Calculations on the ionizing collision of an electron with a free SiHFBr$_2$ molecule producing SiHBr$_2$ + F⁺ + 2e with ωB97M-V//ωB97X-D3(BJ) (remark: not checked against measurements) yield a thermochemical threshold energy at 0 K of 23.95 eV.
With r2SCAN meta-GGA, we obtain for a Si dangling bond (backed by two N and one O) with added F near the interface of Si4O5N2 on Si(001) (4.1 Å into the amorphous Si4O5N2 from interface 1) (remark: one site in one model; shallow levels aren't counted; a lower structure may be missing) a stable charge across the gap of Si of 0.00 e.
Calculations on Na substituting for Ba at the 180° domain wall on (100) in tetragonal BaTiO$_3$ (with a and b clamped to SrTiO3, charge -1, defect at (0, 0, 0) of the non-polar parent's cell, one defect per 65 Å² of wall) with r2SCAN on r2SCAN+rVV10 geometries (remark: not checked against measurements; the defect partly reverses its neighbours; uncorrected for its images' field, which can attract the wall) yield a binding energy to the wall (positive if they attract) of 0.000 eV and a size of its energy difference between the two domains of 0.000 eV.
Calculations on an As-on-P substitution (AsP) in zinc-blende indium phosphide (with the pure elements as reservoirs) with rev-vdW-DF2 with HSE06 band edges (remark: not checked against measurements) yield a formation energy with Fermi level in mid gap of 0.08 eV and a most stable charge with Fermi level in mid gap of 0.00 e.
Calculations on tetragonal ZrO$_2$:Ti (P42/nmc, Ti at 12.5% of cations) (clamped to the polar phase's (111) plane at +2% biaxial strain, in its own lowest orientation, one quasi-random Zr28Ti4O64 cell) with DFT (PBEsol) (remark: the same calculation in r2SCAN+rVV10 missed its lab check; the tetragonal cell is distorted, and is tetragonal only on average; functionals disagree widely) yield a mean static permittivity (at fixed strain) of 50.3, a static permittivity normal to the film (at fixed strain, with its fourfold axis at about 55° to the film's normal) of 35.6, a lowest principal static permittivity (at fixed strain) of 20.2, a middle principal static permittivity (at fixed strain) of 45.0 and a highest principal static permittivity (at fixed strain) of 85.7.
Calculations on the gas-phase dissociation InOF⁺ → InF⁺ + O with ωB97M-V//ωB97X-D3(BJ) (remark: not checked against measurements) yield a dissociation energy at 0 K of 2.20 eV.
Calculations on an In atom (with a share of the trapped electrons; neighbours O at 2.14, 2.17, 2.34 and 2.45 Å; nearest metal Zn at 2.62 Å; 1.8 Å from the defect) at an O vacancy (charge 0; the missing O was bonded to 2 In and 2 Zn; nearest metals Zn at 1.7 Å, In at 1.8 Å, In at 2.5 Å, Zn at 2.6 Å and Zn at 3.5 Å) in amorphous In-Ga-Zn oxide (In:Ga:Zn = 1:1:2) with r2SCAN meta-GGA (remark: not checked against measurements; a learned potential made the glass; with the core hole its sign may differ) yield an initial-state In 1s binding-energy shift (relative to its element's mean in the defect-free film) of 0.23 eV and an initial-state In 1s binding-energy shift (relative to the same atom without the defect) of -0.04 eV.
Calculations on the gas-phase silylation Mo(CH2CHCH2)Cp(CO)2 + SiH4 → Mo(CH2CHCH2)(SiH3)(CO)2 + CpH with transition-state theory with Eckart tunneling on PBE0-D3(BJ)//ωB97X-D3(BJ) (remark: not checked against measurements) yield a log10 of the rate constant in cm³ molecule⁻¹ s⁻¹ (100 °C, high-pressure limit) of -44.5, a log10 of the rate constant in cm³ molecule⁻¹ s⁻¹ (200 °C, high-pressure limit) of -37.8, a log10 of the rate constant in cm³ molecule⁻¹ s⁻¹ (300 °C, high-pressure limit) of -33.4 and a log10 of the rate constant in cm³ molecule⁻¹ s⁻¹ (400 °C, high-pressure limit) of -30.3.
With ωB97M-V//r2SCAN+rVV10, we obtain for SiMe2(NMe2)2 adsorbed on bare AlN(10-10) (coverage 1.08 per nm², reacted: split into SiC4H12N (on Al and N) and C2H6N (on Al), 1 Si-N bond opened) (remark: not checked against measurements; other products may be lower) a reactive adsorption energy from the gas (negative if exothermic) of -4.32 eV.
With r2SCAN meta-GGA, we obtain for an added Na atom in a-Si:H (H content 10 at.%) (charge +1, mean over cells' lowest sites) (remark: this method missed its lab check; a learned potential made the glass) a distance from Na to its nearest atom of 2.28 Å.
Calculations on gaseous SiHBr2⁺ (singlet, cation of: dibromosilyl radical) with ωB97X-D3(BJ) yield a zero-point energy of 0.301 eV.
Calculations on outward hydrogen transport at the (111)-oriented iridium surface (1.7 H atoms/nm², from its most stable site 2.15 to 4.3 Å deep to that up to 2.15 Å deep) with r2SCAN+rVV10 on rescaled rev-vdW-DF2 geometries yield an overall barrier (without zero-point energy) of 0.47 eV.
Calculations on a Zn atom (bonded to 4 O; 3.45 Å from the defect) at an O vacancy (charge 0; the missing O was bonded to 2 In and 2 Zn; nearest metals In at 1.7 Å, Zn at 1.8 Å, In at 2.4 Å, Ga at 3.0 Å and Zn at 3.5 Å) in amorphous-phase InGaZnO$_4$ with r2SCAN meta-GGA (remark: such values missed their lab check; a learned potential made the glass; includes a lasting rearrangement of the glass) yield a quadrupole coupling C_Q of ⁶⁷Zn of 36.0 MHz and a field-gradient asymmetry η of 0.60.
Calculations on Yb-doped m-HfO$_2$ (P21/c), 18.8 cat% Yb, with 4.69% compensating O vacancies (stress-free, one quasi-random Hf26Yb6O61 cell) with r2SCAN+rVV10 (remark: not checked against measurements; the polar phase is strongly distorted; a more distorted form of the stress-free polar phase is lower) yield an energy relative to the polar Pca21 phase of -11.1 meV per formula unit.
With DD-PBE0, we obtain for interstitial hydrogen in amorphous indium zinc oxide (In:Zn = 1:3) (153-atom sample no. 3) (remark: a learned potential made the glass; the activation energy is too high, to judge by measurements) a long-range migration barrier from the deepest site (charge +1) of 1.53 eV.
With DFT (PBEsol), we obtain for C diffusion along the [1-210] symmetric tilt boundary with a (10-12) boundary plane in hcp Ru (remark: the same calculation in r2SCAN missed its lab check) a migration barrier of the interstitial C (along [1-210]) of 0.91 eV and a migration barrier of the interstitial C (along [10-1-1]) of 2.25 eV.
Calculations on a substrate-free HfO$_2$ film 4 cation layers thick, cut parallel to the (001) plane of the tetragonal P42/nmc crystal (indexed on a 3.6 × 3.6 × 5.2 Å cell, bare) with r2SCAN+rVV10 (remark: not checked against measurements; it may have no barrier to the lower form; only metastable) yield an effective coordination number in cation layer 1 (counted from the surface, mean of both faces) of 4.6 and an effective coordination number in cation layer 2 (counted from the surface, mean of both faces) of 5.6.
Calculations on an O-on-As substitution (OAs) in zinc-blende gallium arsenide (charge -1, O relaxed off the site, no free-carrier scattering) with HSE06 (partly with r2SCAN force constants) + T-matrix and Boltzmann transport (remark: the same calculation in r2SCAN missed its lab check on dopants that give free carriers; the defect's scattering is probably a little low; from a small supercell, whose images affect the defect strongly) yield a lattice thermal conductivity at 300 K (1e17 defects/cm³) of 45.9 W/(m K), a lattice thermal conductivity at 300 K (1e18 defects/cm³) of 44.0 W/(m K), a lattice thermal conductivity at 300 K (1e19 defects/cm³) of 34.3 W/(m K), a lattice thermal conductivity at 300 K (1e20 defects/cm³) of 15.4 W/(m K) and a lattice thermal conductivity at 300 K (1e21 defects/cm³) of 4.39 W/(m K).
With r2SCAN+rVV10, we obtain for one He atom in a-SiN:H with 20 at.% H (Si$_{44}$N$_{62}$H$_{26}$ model) (remark: not checked against measurements; the glass is a bond-switching model) a solution energy at the lowest site (from the free gas, negative if bound, median over 5 cells) of 0.02 eV and a solution energy at the lowest site with zero-point energy (from the free gas, negative if bound, median over 5 cells) of 0.05 eV.
Calculations on gaseous HfClBr2 (name: dibromochlorohafnium) with ωB97M-V without VV10//ωB97X-D3(BJ) (remark: not checked against measurements) yield a mean static electronic polarizability of 14.8 Å³.
With r2SCAN+rVV10, we obtain for B-substituted Ga$_{0.75}$Sc$_{0.25}$N in the layered hexagonal phase, kept flat, with B at 8.33% cation-site occupancy (stress-free, one quasi-random Ga32Sc12B4N48 cell) an effective coordination number of Ga of 3.6, a mean bond length of Ga of 1.953 Å, an effective coordination number of B of 2.7, a mean bond length of B of 1.474 Å, an effective coordination number of Sc of 4.3 and a mean bond length of Sc of 2.106 Å.
Calculations on gaseous SnO(OH)2 (name: dihydroxooxotin) with binary-encounter-Bethe (BEB) theory on Hartree-Fock orbitals with an ωB97M-V threshold (remark: not checked against measurements) yield a total electron-impact ionization cross section at 12 eV of 0.186 Å², a total electron-impact ionization cross section at 15 eV of 0.793 Å², a total electron-impact ionization cross section at 20 eV of 2.38 Å², a total electron-impact ionization cross section at 30 eV of 4.95 Å², a total electron-impact ionization cross section at 50 eV of 7.31 Å² and a total electron-impact ionization cross section at 70 eV of 8.07 Å².
Calculations on MoO(CH$_3$)Cl$_2$* → MoO(CH$_3$)Cl* + Cl* on Mo(110) with RPBE//rev-vdW-DF2 (remark: this method puts whole depositions too far uphill; a bond is so stretched that an adsorbate may be little more than its pieces) yield a reaction energy (each species adsorbed separately) of -0.27 eV.
Calculations on the reaction Ru(tmm)(CO)3* → Ru(CH2C(CH)CH2)(CO)3* + H* on Al-terminated RuAl(100) (tmm: trimethylenemethane) with harmonic transition-state theory on rev-vdW-DF2 (remark: this method missed its lab check on barriers) yield a log10 of the forward rate constant in s⁻¹ (200 °C) of 0.9, a log10 of the forward rate constant in s⁻¹ (300 °C) of 3.0, a log10 of the forward rate constant in s⁻¹ (400 °C) of 4.5, a log10 of the backward rate constant in s⁻¹ (300 °C, per site at unit coverages) of -9.4 and a log10 of the reaction probability per collision from the gas (300 °C) of -1.6.
Calculations on one CO2 molecule in organosilicate glass (SiCOH) with two methyl groups to three Si (modelled as Si27C18O45H54) (at one cell's lowest site, centred 2.52 Å from the nearest atom of the undisturbed glass, closest contact O to H 2.55 Å, at rest) with r2SCAN+rVV10 (remark: the glass is a bond-switching model) yield a harmonic wavenumber of the guest with the glass held still (7th highest mode) of 100 cm-1, a harmonic wavenumber of the guest with the glass held still (8th highest mode) of 80 cm-1 and a harmonic wavenumber of the guest with the glass held still (9th highest mode) of 80 cm-1.
With RPBE on rescaled r2SCAN geometries, we obtain for (110) cleavage of IrAl in Pm-3m, no. 221 (cut between atomic planes 2.12 Å apart, with Ir and Al outermost on both sides) (remark: not checked against measurements) a relaxed work of separation (both faces together, in the 1×1 cell) of 3.21 J/m², a rigid work of separation (both faces together, unrelaxed) of 3.63 J/m² and a peak traction (in rigid separation, estimated at r2SCAN's peak opening) of 27.6 GPa.
Calculations on a Cl-on-S substitution (ClS) in 2H-tungsten disulfide in P6$_3$/mmc, no. 194 with G0W0 from r2SCAN + r2SCAN+rVV10 relaxation energies (remark: a charge may not be stable; not converged with the cell's size; not checked against measurements) yield a transition level above valence band (0/-1) of 1.58 eV.
Calculations on an O atom (neighbours Ga at 1.88 Å (which has 4 O), Zn at 2.04 Å (3 O), In at 2.12 Å (5 O), Zn at 2.15 Å (5 O); 2.56 Å from the defect) at an O vacancy (charge 0; the missing O was bonded to 2 In and 2 Zn; nearest metals In at 1.8 Å, Zn at 2.0 Å, Zn at 2.1 Å, In at 2.4 Å and Zn at 3.2 Å) in amorphous In-Ga-Zn oxide (In:Ga:Zn = 3:1:1) (1 eV broadening, energy scale calibrated to ZnO's measured peak) with r2SCAN with a full core hole (remark: not checked against measurements; a learned potential made the glass) yield a peak cross-section of the O K-edge absorption (1st of 2 peaks) of 1.22 Mb and a peak cross-section of the O K-edge absorption (2nd of 2 peaks) of 0.93 Mb.
With transition-state theory with Eckart tunneling on PBE0-D3(BJ)//ωB97X-D3(BJ), we obtain for the gas-phase abstraction Ru(CH2CHCHCH2)(PhEt) + OH → Ru(cyclo[C(CH2CH2)CHCHCHCHCH])(CH2CHCHCH2) + H2O (PhEt: ethylbenzene) (remark: not checked against measurements; overstated, as the saddle lies below the reactants) a log10 of the rate constant in cm³ molecule⁻¹ s⁻¹ (100 °C, high-pressure limit) of -10.6, a log10 of the rate constant in cm³ molecule⁻¹ s⁻¹ (200 °C, high-pressure limit) of -11.2, a log10 of the rate constant in cm³ molecule⁻¹ s⁻¹ (300 °C, high-pressure limit) of -11.6 and a log10 of the rate constant in cm³ molecule⁻¹ s⁻¹ (400 °C, high-pressure limit) of -11.8.
With r2SCAN meta-GGA, we obtain for the recoil ejection of SiCl from the surface of bare p(2×2) buckled-dimer (100) surface of silicon modified by adding 3.4 chlorine atoms per square nanometer (kick along the outward normal to the group SiCl as a whole, which has 3 Si-Si bonds to the surface and whose Si lies 1.94 Å below the highest atom, 1.18 nm² cell at 0 K) (remark: Bader's method divides the host's own bonds unreliably) a Bader charge of the kicked Si (before the kick) of 0.73 e and a mean Bader charge of the Si bonded to it (before the kick) of 0.18 e.
With ωB97M(2)//PBE0-D3(BJ), we obtain for the gas-phase reaction AlCl3(SMe2) → AlCl3 + Me2S (remark: this method missed its lab check) a bond dissociation enthalpy at 298 K of 121.6 kJ/mol.
With r2SCAN meta-GGA, we obtain for an O atom (bonded to 3 In; to 3 In and 1 Zn without the defect; 2.38 Å from the defect) at interstitial H (charge -1; as a hydroxyl; nearest metals Zn at 2.5 Å, Zn at 2.5 Å, Zn at 2.6 Å, Zn at 2.6 Å and In at 2.7 Å) in amorphous In-Zn oxide (In:Zn = 1:2) (remark: such values missed their lab check; a learned potential made the glass; it may ionize in a larger cell; metals trap two of the electrons, and in HSE06 such forms are almost never as stable as charge +1) a quadrupole coupling C_Q of ¹⁷O of 3.23 MHz and a field-gradient asymmetry η of 0.29.